Computed values

| crystal | case | functional | remark | result |
|---|---|---|---|---|
| clean Cu(111) | reaction HfCl4 → HfCl3* + Cl* at a full inhibitor layer of ethanethiol (bound by EtSH → C2H5S* + ½ H2; 6.1 per nm²), A = 1.48 nm² per cell | r2SCAN+rVV10 | not checked against measurements; from a constrained structure, not a true saddle; includes a rearrangement of the surface; the inhibitors move aside, over an unknown barrier | energy of the transition state with respect to the separated reactants 0.44 eV; activation barrier from the adsorbed state 0.76 eV; change in transition-state energy due to the inhibitor (inhibited − uninhibited, most favorable site on each) 1.55 eV |
| amorphous Al2O3 with 7.2 OH per nm² | reaction O-[C3H7Cl2Si]* + MoO2Cl2 → O-MoOCl2(O[C3H7Cl2Si])* at a full inhibitor layer of trichloro(propyl)silane (bound by Si(nPr)Cl3 + H* → SiC3H7Cl2* + HCl; 2.7 per nm²), 1.11 nm² cell | rev-vdW-DF2//r2SCAN+rVV10 | not checked against measurements; an unconfirmed saddle; one patch of a glass that a learned potential made; the slab has a lower form | energy of the transition state with respect to the separated reactants 0.47 eV; activation barrier from the adsorbed state 1.09 eV |
| TiN (100), bare | reaction [C6H6N]* + WF6 → F* + [C6H6N]WF5 at a full inhibitor layer of aniline (bound by aniline → C6H6N* + ½ H2; 4.5 per nm²), A = 1.78 nm² per cell | r2SCAN+rVV10 | not checked against measurements; from a constrained structure, not a true saddle; other bonds change too; the top may be a constrained point on the way into the layer | energy of the transition state with respect to the separated reactants 1.00 eV |
| bare Ru(0001) | reaction [C6H5N]H* + Ru(dmpd)2 → [C6H5N]Ru(dmpd)* + Hdmpd (Ru(dmpd)2 = bis(2,4-dimethylpentadienyl)ruthenium) at a full inhibitor layer of aniline (bound by aniline → C6H6N* + ½ H2; 1.9 per nm²), 1.57 nm² cell | optB88-vdW//r2SCAN+rVV10 | not checked against measurements; a spectator ligand has slipped on or left its metal | energy of the transition state with respect to the separated reactants 1.22 eV; activation barrier from the adsorbed state 2.39 eV; E(separated products) − E(separated reactants) -0.58 eV |
| amorphous SiO2 film surface with an areal OH density of 4.1/nm² | reaction O-H* + Ru(tmm)(CO)3 → O-Ru(CO)3(tmm·H)* (Ru(tmm)(CO)3 = tricarbonyl(trimethylenemethane)ruthenium) at a full inhibitor layer of pivalic acid (bound by tBuCOOH + OH* → C5H9O2* + H2O; 2.8 per nm²), less one molecule per cell,, A = 1.45 nm² per cell | HSE06-D3(BJ)//r2SCAN+rVV10 | not checked against measurements; an unconfirmed saddle; one patch of a glass that a learned potential made; the slab has a lower form | energy of the transition state with respect to the separated reactants 0.97 eV; activation barrier from the adsorbed state 1.72 eV; change in transition-state energy due to the inhibitor (inhibited − uninhibited, most favorable site on each) 0.85 eV |
| a-Si3N4 surface model with 4.3 NH2 sites and 4.3 NH sites per nm² | etch step (*N)3Si(NH2) + HF(g) + NH3(g) → (*N)3SiF + NH3(g) + NH3(g) (HF replacing NH2, with NH3 as the proton's relay), reaction site: Si, initial bonds to N: 1.72, 1.75, 1.77 and 1.77 Å, bond broken: 1.72 Å, cell area: 1.16 nm² | RPBE//r2SCAN+rVV10 | r2SCAN+rVV10 missed its lab check on barriers; its edge-sharing tetrahedra may be unusually reactive; one patch of a glass that a learned potential made; one site of one small amorphous model; the surface is metastable, as it has a lower form | energy of the transition state with respect to the infinitely separated reactants 0.67 eV; E_a,rev (from adsorbed products) 1.92 eV |
| borophosphosilicate glass (BPSG) with 3 B and 2 P atoms per 14 Si atoms (Si28B6P4O75 cell) | reaction B-O + HF → B-F + H-O of one molecule with one B-O bond, one 1.35 Å bond screened for low product energy, nearest neighbours 3 O for the attacked B and 1 B plus 1 Si for the leaving O, whose bond angle is 134° | r2SCAN on r2SCAN+rVV10 geometries | barely checked against measurements; the glass is a bond-switching model; probably about 0.2 eV too low, to judge by coupled cluster on molecules; the attacked bond doesn't fully break | E(TS) − E(free molecule) − E(empty glass) 0.81 eV; activation energy E_a from the lowest-energy pre-reaction state at the bond 1.15 eV |
| clean Co(0001) | reaction Hf(NMe2)4 → Hf(NMe2)3* + NMe2* (Hf(NMe2)4 = tetrakis(dimethylamido)hafnium) at a full inhibitor layer of butanethiol (bound by BuSH → C4H9S* + ½ H2; 6.1 per nm²), less one molecule per cell,, A = 1.47 nm² per cell | optB88-vdW//r2SCAN+rVV10 | not checked against measurements; a structure isn't fully relaxed; a surface atom is drawn up, over an unknown barrier; from a constrained structure, not a true saddle | energy of the transition state with respect to the separated reactants 3.85 eV; activation barrier from the adsorbed state 4.66 eV |
| amorphous Ta2O5 film surface with an areal OH density of 4.7/nm² | reaction O-[C5H13O2Si]* + HfCl4 → O-HfCl3* + [C5H13O2Si]Cl at a full inhibitor layer of trimethoxy(propyl)silane (bound by Si(nPr)(OMe)3 + H* → SiC5H13O2* + CH4O; 1.6 per nm²), A = 1.27 nm² per cell | rev-vdW-DF2//r2SCAN+rVV10 | not checked against measurements; one patch of a glass that a learned potential made; the slab has a lower form | energy of the transition state with respect to the separated reactants 0.67 eV; activation barrier from the adsorbed state 1.93 eV; adsorbed-product state energy with respect to the isolated reactants -0.43 eV; E(separated products) − E(separated reactants) 0.65 eV |
| clean W(110) | reaction MoOF4 → MoF4* + O* at a full inhibitor layer of acetylacetone (enol) (bound by Hacac → C5H7O2* + ½ H2; 2.7 per nm²), A = 1.48 nm² per cell | optB88-vdW//r2SCAN+rVV10 | not checked against measurements; from a constrained structure, not a true saddle | energy of the transition state with respect to the separated reactants 0.64 eV; change in transition-state energy due to the inhibitor (inhibited − uninhibited, most favorable site on each) 4.27 eV |
| amorphous HfO2 film surface with an areal OH density of 6.7/nm² | reaction [C5H7O2]* + Hf(OtBu)4 → OtBu* + [C5H7O2]Hf(OtBu)3* (Hf(OtBu)4 = tetrakis(tert-butoxo)hafnium) at a full inhibitor layer of acetylacetone (enol) (bound by Hacac + OH* → C5H7O2* + H2O; 3.3 per nm²), less one molecule per cell,, A = 1.19 nm² per cell | r2SCAN+rVV10 | not checked against measurements; an unconfirmed saddle; one patch of a glass that a learned potential made | energy of the transition state with respect to the separated reactants 0.93 eV |
| non-crystalline Na2Si2O5 | reaction Na-O + H2O → Na-OH + H-O of one molecule with one Na-O bond, single typical site, bond length 2.2 Å, first shell of target Na: 6 O, of leaving O: 1 Si and 3 Na, angles to the bond at O: 93°, 103°, 124° | r2SCAN on r2SCAN+rVV10 geometries | barely checked against measurements; a learned potential made the glass; other bonds change too; probably about 0.2 eV too low, to judge by coupled cluster on molecules; the search is unsure in glasses with a metal; the attacked bond doesn't fully break | E(TS) − E(free molecule) − E(empty glass) 0.44 eV |